First-principles data

According to HSE, an O vacancy with added N near the interface of amorphous HfO2 on amorphous In3GaZn2O8 (2.9 Å into the amorphous In3GaZn2O8 from interface 1) (remark: one site in one model; the passivant doesn't stay bonded at the defect; includes a wider rearrangement of the stack; its depth differs with its charge; this method missed its lab check) has an Et − Ev (+5/+4), a-In3GaZn2O8 of 1.07 eV.